Computed values

[r²SCAN] Cs₂GeSi (P4̄2c): magnetization M = 0.00 Bohr magnetons per atom
[r²SCAN] Mn₂NiCu₂Al (C2/m): magnetization M = 0.00 Bohr magnetons per atom
[r²SCAN+rVV10] RuPtP₄ (P2₁): magnetization M = 0.00 Bohr magnetons per atom
[r²SCAN+U] Na₆NiO₄ (Cmc2₁) (remark: the magnetic order is undecided): magnetization M = 0.18 Bohr magnetons per atom
[r²SCAN+rVV10] copper(III) oxide (Cu₂O₃) (R3̄c): magnetization M = 0.00 Bohr magnetons per atom
[r²SCAN+U] SrCuAs (P6₃/mmc): magnetization M = 0.00 Bohr magnetons per atom
[r²SCAN] AlRuO₃ (P2₁2₁2): magnetization M = 0.00 Bohr magnetons per atom
[r²SCAN] Ni₂Th₇N₅ (Cmmm): magnetization M = 0.00 Bohr magnetons per atom
[r²SCAN] ZrNb₂N₂ (P6₃/mmc): magnetization M = 0.00 Bohr magnetons per atom
[r²SCAN] Ta₂RhZn (R3̄m): magnetization M = 0.00 Bohr magnetons per atom
[r²SCAN+rVV10] Bi2ZnFeTe5 (C2/m): magnetization M = 0.00 Bohr magnetons per atom
[r²SCAN] BaSr₅As₃ (Cm) (remark: the magnetic order is undecided): magnetization M = 0.28 Bohr magnetons per atom
[r²SCAN] Fe5Be2Si (I4/mcm): magnetization M = 1.48 Bohr magnetons per atom
[r²SCAN+rVV10] TiMn₃RuP₄ (Cmcm) (remark: the magnetic order is undecided): magnetization M = 0.00 Bohr magnetons per atom
[r²SCAN+rVV10] MgW₂CoP₄ (P6₃/mmc): magnetization M = 0.00 Bohr magnetons per atom
[r²SCAN+U] AlRuVO₅ (P2₁/c): magnetization M = 0.00 Bohr magnetons per atom
[r²SCAN+U+rVV10] Cr2SnO5 (C2/c): magnetization M = 0.00 Bohr magnetons per atom
[r²SCAN+rVV10] TaC₂O₆ (P3̄): magnetization M = 0.00 Bohr magnetons per atom
[r²SCAN] Nb₃In₆Si (P2/m): magnetization M = 0.00 Bohr magnetons per atom
[r²SCAN+U] LiCoBr2F (C2/m): magnetization M = 0.00 Bohr magnetons per atom
[r²SCAN] Pt₁₆Si₁₅As (Pm): magnetization M = 0.00 Bohr magnetons per atom
[r²SCAN] YCuGa4 (Cmcm): magnetization M = 0.00 Bohr magnetons per atom
[r²SCAN+rVV10] La5Sb4P (R3m): magnetization M = 0.00 Bohr magnetons per atom
[r²SCAN+rVV10] Cu₅AgP₂ (P4mm): magnetization M = 0.00 Bohr magnetons per atom